Calculated properties

Crystal  Symmetry  System  Theory  dNN(Re–P) at q = -1 [Å]  Re displacement from the ideal lattice site, charge state -1 [Å]
ordered In0.5Al0.5P  No. 115  Re_In  DFT-HSE06  2.32  0.02